Calculations on GaCo<sub>3</sub>Y<sub>4</sub> (space group No. 25) with DFT-r2SCAN yield a log moment slope with log volume of 1.48 and a hydrostatic bulk modulus of 61.6 GPa.